When selenium replacing carbon in 4H-SiC (4H structure, uncharged defect at the h site of the C sublattice, mean over all directions) is calculated with PBEsol (partly with r2SCAN force constants) + T-matrix and Boltzmann transport (remark: the same calculation in r2SCAN missed its lab check; rough, as it's largely extrapolated to long waves; from a small supercell, whose images affect the defect strongly), the κ_L at 300 K with 1 × 10²¹ defects/cm³ is 58.5 W/m-K.

We ran PBEsol (partly with r2SCAN force constants) + T-matrix and Boltzmann transport on erbium replacing indium in bixbyite In₂O₃ (In site with C2 symmetry, neutral charge state, defect concentration 1 × 10²⁰ cm⁻³) (remark: the same calculation in r2SCAN missed its lab check) and found that its κ_L (300 K, defect mass perturbation only) is 12.4 W/m-K and its lattice thermal conductivity κ_L at 300 K including only the force-constant perturbation of the defect is 12.7 W/m-K.